Calculated properties

We ran PBEsol ΔSCF on r2SCAN+rVV10 geometries on a Si atom (in C3H9Si; bonded to 3 C, and to Si of the surface) of reacted SiMe3(NHSiMe3) (split into C3H9Si (on Si) and C3H10NSi (on Si)) on bare Si(100) in the p(2×2) buckled-dimer reconstruction (θ = 0.85 nm⁻²) (remark: not checked against measurements; other products may be lower) and found that its core-level Si 2p3/2 binding-energy shift (relative to Si bonded to N and 3 C in gaseous SiMe3(NHSiMe3)) is -1.03 eV.

When one impact of a neutral 36 eV Ar atom on C(0001) (graphite) (incident along the normal, aimed at a point 0.1 Å from the middle of the widest gap between the top atoms, on a line that passes 1.32 Å from C at the top and 1.36 Å from C at the top, slab at 0 K) is calculated with r2SCAN molecular dynamics (remark: not checked against measurements; one trajectory, not a mean), the outgoing kinetic energy of the scattered argon projectile is 3.94 eV, the fraction of incident energy retained by the reflected Ar is 10.9 %, the θ_out of reflected Ar w.r.t. the surface normal is 3 degrees and the scattering angle θ of reflected argon (from the direction of incidence) is 177 degrees.

When HfB12 (Fm-3m) is calculated with rev-vdW-DF2, the maximum phonon frequency without LO-TO splitting is 1101 cm-1, the zero-point energy is 0.116 eV per atom and the S_vib at 298 K per mole of formula units is 135.8 J/(mol K).

When the perovskite polymorph of SrTiO3 ((001) film clamped to the lattice of SrMoO3, space group Ima2) is calculated with r2SCAN+rVV10 (remark: not checked against measurements), the VBM O fraction is 0.98, the Ti-projected weight of the conduction band edge is 0.92 and the O-projected weight of the conduction band edge is 0.05.

We ran HSE06 on r2SCAN+rVV10 geometries on single-layer PtSe2 stacked on single-layer GaSe in the parallel AbbA CaB arrangement (sites labeled bottom to top, uppercase for anions and lowercase for cations, strained to the same lattice parameter) (remark: not checked against measurements) and found that its calculated bandgap is 1.74 eV.

When a vacancy of As in zinc-blende GaAs (F-43m) (net spin 1 μB at charge 0 and 0 μB at charge -1) is calculated with HISS (remark: one charge is never the lowest (negative U); such values missed their lab check), the E_opt (vertical), electron photoionization to the conduction band from charge -1 is 1.41 eV, the vertical optical emission energy, defect to valence band, charge -1 before capture is 0.31 eV and the vertical absorption energy for exciting a valence band electron to the defect at charge 0 is 1.69 eV.

We ran transition-state theory on r2SCAN+rVV10 on one CH4 molecule in hybrid organosilica glass (SiCOH) with CH2 substituted for one in four bridging oxygens (simulation cell Si32C16O48H32) (at the migration bottleneck of one glass model, centred 1.63 Å from the nearest atom before gas insertion, tightest contact 1.97 Å from guest H to host H) (remark: not checked against measurements; the glass is a bond-switching model; one of the path's saddles is unconfirmed, so the barrier may be too low; uncertain by an order of magnitude or more; a real film may be far more permeable) and found that its log10 P at 25 °C for that cell (dilute-gas permeability P in mol/(m·s·Pa)) is -22.0, its log10 P at 200 °C for that cell (dilute-gas permeability P in mol/(m·s·Pa)) is -19.3 and its log10 P at 400 °C for that cell (dilute-gas permeability P in mol/(m·s·Pa)) is -17.9.

We ran r2SCAN+rVV10 on charge-compensated Ni-doped tetragonal ZrO2 (P42/nmc) with Ni on 3.12% of cation sites and vacancies on 1.56% of O sites (zero stress, one Zr31NiO63 special quasirandom structure (SQS)) and found that its average effective coordination number of Ni is 4.8, its mean Ni bond length is 2.066 Å, its average effective coordination number of Zr is 6.7, its mean Zr bond length is 2.154 Å, its average effective coordination number of O is 3.4 and its mean O bond length is 2.152 Å.

When the gas-phase dissociative electron attachment e⁻ + Mo(CO)4(SMe2) → Mo(CO)3(SMe2)⁻ + CO is calculated with B2GP-PLYP-D3(BJ)//ωB97X-D3(BJ) (remark: not checked against measurements), the thermochemical reaction threshold ΔE(0 K) is 0.65 eV.

We ran LAK ΔSCF on r2SCAN geometries on a Mo atom (bonded to 9 Mo at 2.57 to 3.19 Å and 1 Hf at 3.32 Å; in the electrode's outer plane) in a stack of monoclinic HfO2(010) between Mo(110) electrodes (remark: atoms' shifts narrowly missed their lab check; one small model of the interface) and found that its Mo 3d5/2 core-level binding energy referenced to EF and calibrated against one experimental peak is 227.86 eV and its Mo 3d core-level shift (CLS) with respect to the mean line inside the electrode is -0.32 eV.

When tetrakis(dimethylamido)hafnium adsorbed on a full inhibitor layer of pyridine (bound by pyridine + H* → C5H6N*; 1.4 per nm²), less one molecule per cell, on non-crystalline TiO2 with 4.1 surface OH groups per square nanometer (surface cell area 1.46 nm²) is calculated with transition-state theory on rev-vdW-DF2//r2SCAN+rVV10 (remark: not checked against measurements; one patch of a glass that a learned potential made; with estimated vibrations), the Arrhenius activation energy of molecular desorption at 250 °C is 1.71 eV, the log10 of the first-order rate constant for molecular desorption in s⁻¹ at 150 °C is 2.6, the log10 of the first-order rate constant for molecular desorption in s⁻¹ at 250 °C is 6.5 and the log10 of the first-order rate constant for molecular desorption in s⁻¹ at 350 °C is 9.1.

We ran CCSD(T)//ωB97X-D3(BJ) on the gas-phase dissociative ionization e⁻ + HfCpCl2 → HfCpCl⁺ + Cl + 2 e⁻ (remark: not checked against measurements) and found that its thermochemical reaction threshold ΔE(0 K) is 11.77 eV.

When a Ga atom (bonded to 4 O; 3.05 Å from the defect) at interstitial H (charge +1; as a hydroxyl; nearest metals In at 2.6 Å, In at 2.6 Å, In at 3.0 Å, Ga at 3.0 Å and Zn at 3.3 Å) in amorphous InGaZnO4 of low density (4.75 g/cm³) is calculated with r2SCAN (remark: not checked against measurements; a learned potential made the glass; without the cell's charged background, about 0.2 eV higher per unit of positive charge; with the core hole its sign may differ), the initial-state Ga 1s core-level binding energy shift relative to the Ga average in the defect-free film is 0.02 eV and the initial-state ΔBE(Ga 1s) vs. the same atom without the defect is 0.18 eV.

We ran r2SCAN on migration of the F interstitial in titanium disilicide (TiSi2) (Fddd) (highest saddle point along the three-dimensional migration path, F adjacent to 1 Si and 1 Ti) and found that its net Bader charge of fluorine is -0.96 e and its fluorine atomic volume V from Bader partitioning is 9.0 Å3.

When a Ga atom (neighbours O at 1.82, 1.85 and 1.92 Å; H at 1.60 Å; nearest metal Zn at 2.84 Å; 1.6 Å from the defect) at an O vacancy holding one H (charge -1; as H on metal; the missing O was bonded to 1 In, 1 Ga and 2 Zn; nearest metals Ga at 1.7 Å, Zn at 2.1 Å, In at 2.5 Å, Zn at 2.9 Å and Zn at 3.5 Å) in amorphous oxide with a metal composition of In:Ga:Zn = 4:2:3 is calculated with r2SCAN (remark: such values missed their lab check; a learned potential made the glass; it may ionize in a larger cell; metals trap two of the electrons, and in HSE06 such forms are almost never as stable as charge +1), the ⁷¹Ga quadrupolar coupling constant C_Q is 22.7 MHz and the ηQ is 0.62.

We ran optB86b-vdW on r2SCAN geometries on Ge migration by the interstitial mechanism in MoSi2 (I4/mmm) (remark: not checked against measurements; a lower, disordered structure isn't counted) and found that its in-plane migration barrier, (001) plane is 0.78 eV and its activation energy for migration in three dimensions is 2.59 eV.

When the reaction MoCp(CO)* → Mo(Cp)* + CO* on Mo(111) is calculated with rev-vdW-DF2, the Mo-C bond length in the transition state (breaking bond) is 2.28 Å, the rigid-slab imaginary frequency at the first-order saddle point, given as a positive number is 137 cm-1, the net charge on the adsorbate at the saddle point (Bader partitioning) is -0.65 e and the ΔZPE‡ (forward) is 0.02 eV.

When the transition state of the gas-phase ligand exchange MoCl4 + Zn(C2H5)2 → Mo(C2H5)Cl3 + Zn(C2H5)Cl (triplet path) is calculated with ωB97X-D3(BJ), the Mo···Cl separation in the bond undergoing cleavage is 2.39 Å, the order of the breaking molybdenum-chlorine bond from Mayer analysis is 0.74, the Zn···C separation in the bond undergoing cleavage is 2.21 Å, the order of the breaking zinc-carbon bond from Mayer analysis is 0.35, the Mo-C distance (forming bond) is 2.28 Å and the Mayer bond order between the bond-forming Mo and C atoms is 0.72.

When an O atom (neighbours Ga at 1.82 Å (which has 5 O), Zn at 1.87 Å (4 O), Zn at 1.95 Å (5 O)) in amorphous oxide with a metal composition of In:Ga:Zn = 2:1:2 (quenched, defect-free, sample ID 2, 1 eV broadening applied, energy calibrant: measured ZnO peak) is calculated with r2SCAN with a full core hole (remark: such values missed their lab check; a learned potential made the glass), the O K-edge absorption onset at a cross section of 0.25 Mb is 532.15 eV, the center of gravity of the O K-edge absorption from 528 to 548 eV is 538.74 eV, the O K-edge NEXAFS peak position (1st of 4) is 534.5 eV, the energy of the 2nd of 4 peaks in the O K-edge XANES is 537.0 eV, the O K-edge photoabsorption peak location (no. 3 of 4) is 541.2 eV and the O K-edge XANES peak energy (peak 4 of 4) is 544.7 eV.

When antipolar orthorhombic (Pbca) ZrO2 with Al on 3.12% of the cation sites, Y on 3.12% of the cation sites and compensating vacancies on 1.56% of the O sites (stress-free, one quasi-random Zr30AlYO63 cell) is calculated with r2SCAN+rVV10 (remark: not checked against measurements), the energy referenced to the polar Pca21 structure is -12.4 meV per formula unit.

We ran transition-state theory on PBE0-D3(BJ) on the gas-phase reaction RhCl3 + SiH4 → RhHCl2 + SiH3Cl (remark: not checked against measurements; a ground state's spin is unsure; the reactants first form a complex; the products need a change of spin; a lower saddle may have been missed; oxidative addition wasn't searched; at the collision or kT/h limit) and found that its log10(k′/s⁻¹), with k′ the pseudo-first-order rate constant at 100 Pa co-reactant and 300 °C is 6.8 and its log10(k′/s⁻¹), with k′ the pseudo-first-order rate constant at 100 Pa co-reactant and 400 °C is 6.8.

When interstitial H in InAl7N8 (Cm) (an ordered alloy) is calculated with HSE06 (remark: a lower state may be missing), the highest thermodynamically stable charge state is 1 e and the minimum stable charge q_min is -1 e.

We ran ωB97M-V//ωB97X-D3(BJ) on the gas-phase dissociation SiEt(OMe) → Si(OMe) + C2H5 (remark: not checked against measurements) and found that its bond dissociation energy at 0 K is 3.01 eV.

When Mn_Hf in hafnon (hafnium silicate) (lowest-energy structure taken separately for each charge) is calculated with DD-r2SCAN (remark: not checked against measurements), the relaxation volume in charge state -2 with the Fermi level at the valence band maximum is 5.6 Å3 and the relaxation volume of the defect with charge -2, electron chemical potential at the CBM is -2.2 Å3.

When Si substituting for one Co atom at a depth of 0.9 Å in Co/Si-terminated CoSi(100) (structural relaxation displaces silicon from the site) is calculated with r2SCAN+rVV10 on rescaled rev-vdW-DF2 geometries (remark: the same calculation in rev-vdW-DF2 missed its lab check on pure metals; the slab may have a lower magnetic state; the clean slab may be magnetic), the reaction energy for substituting Si for Co, consuming solid Si and forming ferromagnetic solid Co is 0.78 eV.

When AlCl* + H* → HCl* + Al* on Al3Ta(110) (Al termination) is calculated with optB88-vdW//rev-vdW-DF2 (remark: this method puts whole depositions too far uphill), the ΔE of reaction with adsorbates at infinite separation is 1.08 eV.

When an isolated 0.45 nm thick (111) slab of platinum (Pt) (Fm-3m) (at 300 K, for charge transport in the [1-21] direction in a slab of 2 atomic planes) is calculated with PBEsol + non-self-consistent spin-orbit coupling (remark: not checked against measurements), the ballistic conductance per unit width at E − EF = -0.2 eV is 9.70 G₀/nm, the ballistic conductance per unit width at E − EF = -0.1 eV is 9.71 G₀/nm, the ballistic conductance per unit width at E − EF = +0.1 eV is 9.46 G₀/nm and the ballistic conductance per unit width at E − EF = +0.2 eV is 8.36 G₀/nm.

When an ordered monolayer of the alcohol C8H18O (R-OH → RO* + H*, R = octyl, H* on a surface anion) on bare (001)-oriented monoclinic WO3 surface (packing density 3.69 molecules/nm², 2 per supercell) is calculated with rev-vdW-DF2 (remark: protons moved, so the layer isn't quite the equation's product), the tail gauche bond count is 0 per cell, the number of adsorbate–surface bonds averaged over the molecules is 1 per molecule and the mean bonding distance between oxygen in the molecule and tungsten in the surface is 2.29 Å.

We ran HSE06 on r2SCAN geometries on bulk SiGe (F-43m) in which 3.12% of the germanium sites are occupied by aluminum (impurity density 7.3×10²⁰ cm⁻³) (ordered alloy, neutral dopants in a periodic supercell, undoped r2SCAN lattice parameters, without SOC) (remark: not checked against measurements) and found that its energy difference between the valence band edge and the Fermi level (Ev − EF) is 0.283 eV and its Fermi level position below the conduction band minimum is 1.304 eV.

We ran B3LYP-D4/C-PCM on the reaction SiH2(SiH3)-SiH3 + NH3 (Si-Si cleavage, aqueous, Si cluster model) (adduct-free direct pathway, 1 M etchant, 3 added explicit waters) (remark: this method missed its lab check) and found that its Gibbs free energy at 25 °C of the upper point relative to the lower point (points taken from the ωB97M-V barrier) is 145.6 kJ mol⁻¹.

We ran r2SCAN on mode I cleavage on (001) in niobium trialuminide (NbAl3) (I4/mmm) (D022 structure, cut between atomic planes 2.14 Å apart, with Al outermost on one side and Nb and Al on the other) (remark: not checked against measurements; may depend on the slab's thickness) and found that its relaxed work of separation W_sep in the 1×1 surface cell (both surfaces combined) is 4.52 J m-2.

When the gas-phase dissociative ionization e⁻ + Rh(EtCp)2 → Rh(EtCp) + EtCp⁺ + 2 e⁻ is calculated with ωB97M-V//ωB97X-D3(BJ) (remark: not checked against measurements; a ground state's spin is unsure), the thermochemical reaction threshold ΔE(0 K) is 11.70 eV.